Simulation summary

compound; system; theory; remark; net Bader charge of the kicked silicon atom prior to recoil [e]; mean partial charge from Bader analysis on the germanium attached to it before momentum transfer [e]
Si0.5Ge0.5(100)-(2×1) with one H on each dimer atom, then H replaced by Cl at 1.6 per nm²; recoil ejection of SiCl from the surface, COM kick to SiCl along the outward normal, 3 Si-Ge bonds to slab, group's Si at depth 1.94 Å from topmost atom, A_cell = 1.22 nm², T = 0 K; r2SCAN; Bader's method divides the host's own bonds unreliably; 0.93; -0.12